When a neutral tellurium vacancy (VTe) in tetragonal BeGaAlTe4 in I-4, #82 (35-atom simulation cell) is calculated with PBEsol+D3(BJ), the calculated widest gap near the Fermi level is 0.976 eV and the calculated gap between filled and empty levels is 0.976 eV.

We ran HSE06 hybrid DFT on MgSc2MoO6 in R3 and found that its calculated widest gap near the Fermi level is 2.293 eV, its calculated gap between filled and empty levels is 1.444 eV and its largest spin moment on one atom is 1.627 μB.

When a neutral In-on-Sc antisite (site 1 of 3) in Sc2InN3 in P2/m (24-atom cell) is calculated with revM06, the calculated widest gap near the Fermi level is 4.243 eV and the calculated gap between filled and empty levels is 4.243 eV.

We ran HSE06 hybrid DFT on a neutral selenium vacancy (VSe) (site 2 of 3) in a sheet of HfSeTe (27-atom simulation cell) and found that its calculated widest gap near the Fermi level is 0.676 eV.